N12-SX run on tetragonal Cs2PbF2Cl2 [No. 139], (100) face, d_slab = 4.9 Å finished: ionization potential = 6.21 eV
HISS+SOC run on trigonal Ba2Zn2O2SeTe [No. 156], (11-20) face, d_slab = 6.3 Å finished: ionization potential = 4.95 eV
HSE12 run on orthorhombic CsAu2P [No. 63], (010) face, d_slab = 14.4 Å finished: ionization potential = 3.57 eV
r²SCAN+D3(BJ)-ATM run on cubic ordered RbMg0.5Cd0.5F3 [No. 225], (110) face, d_slab = 9.0 Å finished: ionization potential = 7.28 eV
HSE06 run on orthorhombic BeCdSe2 [No. 33], (100) face, d_slab = 6.7 Å finished: ionization potential = 6.45 eV
HSE06 run on Ba4PbAt4 [C2/m], (110) surface, 9.6 Å film finished: ionization potential = 3.16 eV
PBEsol run on Cu2CoBr4 [I-42m], (101) surface, 4.9 Å film finished: ionization potential = 5.40 eV
r2SCAN run on monoclinic VAlO3 [No. 11], (100) face, d_slab = 19.6 Å (remark: not the ground state) finished: ionization potential = 5.00 eV
HSE12s run on orthorhombic K2VCl3F [No. 71], (010) face, d_slab = 7.3 Å (remark: not the ground state) finished: ionization potential = 4.78 eV
HSE06 run on orthorhombic Cd2HgS3 [No. 36], (010) face, d_slab = 7.2 Å finished: ionization potential = 6.40 eV
PBEsol run on orthorhombic TlPS3 [No. 71], (110) face, d_slab = 10.2 Å finished: ionization potential = 5.69 eV
PBEsol run on orthorhombic Y3Sc2InN6 [No. 65], (010) face, d_slab = 14.2 Å finished: ionization potential = 3.43 eV